- Sr2IrPt3Ge4 [C222, orthorhombic]: r2SCAN meta-GGA a 6.064 angstrom, length of lattice vector b 6.069 angstrom, lattice constant c 10.46 angstrom
- Ta2W2SSe7 [P3m1, trigonal], Sb_Se center (site 3 of 7), site fraction 1/21: r²SCAN+D3(BJ) a 3.362 angstrom, lattice constant c 25.84 angstrom, mean dopant–neighbour distance over the 3 closest atoms 2.748 angstrom, relative change in volume per atom 0.633 %
- Sc2TiInO [P4/mmm, tetragonal], W_Ti center, site fraction 1/6: DFT (PBEsol) ΔE_sub 2.0 eV
- Mg2In3(10-11) surface [R-3m, rhombohedral], film thickness 11.5 Å: r2SCAN meta-GGA E_vac − EF 3.8 eV
- ThCr2Si2-type SrCo2Si2, Si_Co^{0} center, supercell of 25 atoms: GAM (remark: doubtful: it relaxed to a cell whose proportions differ from the given one's by over 8%) DOS within ~0.4 eV of EF 0.660 states/eV per atom
- SrPb2F6 [Immm, orthorhombic], Sr_i^{0} center, 36-atom supercell, elemental reference states: rSCAN (remark: doubtful: it includes the strain energy of another functional's geometry) defect formation energy -1.1 eV
- Co3Si [P63/mmc, hexagonal], Sn_Co center, site fraction 1/18: HSE06 hybrid DFT DOS within ~0.4 eV of EF 0.419 states/eV per atom
- HfTa5N6 [P-3m1, trigonal], C_N center (site 3 of 3), site fraction 1/24: DFT (PBEsol) ΔE_sub 1.5 eV
- AgCu2Al4 [R-3m, rhombohedral], V_Cu^{0} center, supercell of 28 atoms: r2SCAN meta-GGA DOS within ~0.4 eV of EF 0.287 states/eV per atom
- PtCuAl [P-3m1], (11-20) surface, 4.2 Å film: r2SCAN meta-GGA (remark: doubtful) DOS within ~0.2 eV of EF 0.417 states/eV per atom
- GdCu2O4 [I41/a, tetragonal], N_O center, site fraction 1/16: PBEsol+DMFT largest long-lived d-shell local moment in the paramagnetic state 0.371 μB, maximum short-time (τ = 0) d-shell moment 0.865 μB
- silver bromide, film with its surfaces parallel to the (110) planes, roughly 14 Å in thickness, outermost Ag sites occupied by Cs: HSEsol calculated band-gap energy 0.0 eV